| Crystal | Case | Method | Remark | Result |
|---|---|---|---|---|
| α-cristobalite SiO₂(101) with a single-silanol density of 4.9 nm⁻² | band of the Si-O stretch of OH bonded to Hf and Si (one mode per cell) at the reacting site after the step Si-O-H* + HfCl4 → Si-O-HfCl3* + HCl (earlier: SiCl4 binds at O-H and loses Cl as HCl, then H2O replaces the grafted group's Cl with OH, releasing HCl (three times)), 1.6 nm² surface cell | rev-vdW-DF2 | the product may have lower forms | mean bond distance of the stretching bonds 1.686 Å |
| (1̄11)-oriented monoclinic HfO₂ with a bare surface | band of the Si-O stretch of O bonded to two Hf and Si (mixed with the symmetric N-C stretch of CH3 bonded to N; one mode per cell) at the reacting site after the step SiMe2(NMe2)2 → SiMe2(NMe2)* + NMe2*, 1.3 nm² surface cell | PBEsol | the product may have lower forms | mean bond distance of the stretching bonds 1.643 Å |
| a-Si₃N₄ with 4.3 NH₂ sites/nm² and 4.3 NH sites/nm² | band of the antisymmetric C-H stretch of CH3 bonded to N (the 2nd highest in wavenumber of 3 such; 4 modes per cell) at the reacting site after the step N-H* + Hf(NMe2)4 → N-Hf(NMe2)3* + HNMe2, 1.2 nm² surface cell | r2SCAN+rVV10 | one small patch, and a learned potential made the glass; the product may have lower forms | mean bond distance of the stretching bonds 1.096 Å; Cartesian interatomic force constant along the bond 28.9 eV/Å² |
| bare molybdenum (110) substrate | band of the symmetric Mo-C stretch of CH3 bonded to three Mo (one mode per cell) at the reacting site after the step OMe* → O* + CH3* (earlier: OMe is adsorbed alone), 1.1 nm² surface cell | r2SCAN+rVV10 | the product may have lower forms | mean bond distance of the stretching bonds 2.357 Å; Cartesian interatomic force constant along the bond 3.4 eV/Å² |
| bare iridium (111) substrate | band of the symmetric Mo-F stretch of F bonded to Ir and Mo (mixed with the skeletal bend at Mo bonded to five F and Ir; the higher in wavenumber of 2 such; one mode per cell) at the reacting site after the step MoF6 → MoF5* + F*, 1.0 nm² surface cell | rev-vdW-DF2 | the product may have lower forms | mean bond distance of the stretching bonds 2.144 Å |
| bare rhodium (111) substrate | band of the Mo-F stretch of F bonded to Mo and Rh (the higher in wavenumber of 2 such; one mode per cell) at the reacting site after the step MoF6 → MoF5* + F*, 1.0 nm² surface cell | PBEsol | the product may have lower forms | mean bond distance of the stretching bonds 1.938 Å |
| hydroxylated α-Al2O3(0001), with 15.3 bridging OH per nm² | band of the Al-O stretch of OH bonded to two Al and Mo (mixed with the bend of OH bonded to two Al and Mo; antisymmetric Mo-O stretch of O bonded to two Al and Mo; one mode per cell) at the reacting site before the step O-H* + (O)2MoF4* → (O)3MoF3* + HF (earlier: MoF6 binds at O-H and loses F as HF, then the grafted group loses F as HF to another O-H), 1.4 nm² cell | PBEsol | - | mean bond distance of the stretching bonds 1.844 Å |
| bare ruthenium (0001) substrate | band of the C-C stretch of CH bonded to two C and Ru (mixed with the bend of CH bonded to two C and Ru; the 2nd highest in wavenumber of 4 such; one mode per cell) at the reacting site after the step C5H5* → C5H4* + H* (earlier: Cp is adsorbed alone), 1.0 nm² surface cell | rev-vdW-DF2 | the product may have lower forms | mean bond distance of the stretching bonds 1.482 Å |
| otherwise H-saturated Si(111) surface | band of the Si-Cl stretch of Cl bonded to Si (2 modes per cell) at the reacting site after the step SiH2Cl2(g) → SiH2Cl* + Cl* (at two neighbouring top atoms (bare Si and bare Si)), 1.2 nm² surface cell | r2SCAN+rVV10 | the product may have lower forms | mean bond distance of the stretching bonds 2.074 Å; Cartesian interatomic force constant along the bond 13.7 eV/Å² |
| amorphous InGaZnO4 with 6.9 OH per nm² | band of the O-H stretch of hydrogen-bonded OH bonded to Al and In (one mode per cell) at the reacting site before the step O-H* + O-AlCl2* → (O)2AlCl* + HCl (earlier: AlCl3 monomer binds at O-H and loses Cl as HCl), 1.2 nm² cell | PBEsol | one small patch, and a learned potential made the glass; other bonds also changed, which the equation doesn't show | mean bond distance of the stretching bonds 1.031 Å |
| bare Co(0001) | band of the symmetric Co-F stretch of F bonded to three Co (one mode per cell) at the reacting site after the step MoF6 → MoF5* + F*, 0.8 nm² cell | r2SCAN+rVV10 | the product may have lower forms | mean bond distance of the stretching bonds 2.018 Å; Cartesian interatomic force constant along the bond 5.0 eV/Å² |